Calculated properties

formula	space group	system	theory	remark	ionization energy [eV]
VTlCs$_{2}$F$_{6}$	-	film, in (110) orientation,, thickness: approx. 13 Å	r2SCAN	-	3.71
CrSeI	Pmmn	two-dimensional crystal, N = 3 layers	HSE06	-	6.03
Ga$_{2}$In$_{2}$S$_{5}$Se(100) surface	C2	4.6 Å slab	LDA	-	6.12
Mo2SSeTe2	-	point defect V(Se)× in a sheet, 36-atom simulation cell	r2SCAN+D3(BJ)	doubtful	5.28
calcium zirconium trioxide(11$\bar{2}$0) surface	R3c	8.4 Å slab	HSE06	-	6.90
Al2S3	-	sheet	r2SCAN+rVV10	-	7.21
AuAgK$_{2}$S$_{2}$(100) surface	C2/m	12.1 Å slab	PBEsol	-	4.12
SnGe2	I41/amd	(001) surface, 4.5 Å film, hydrogen-capped	LDA	-	5.10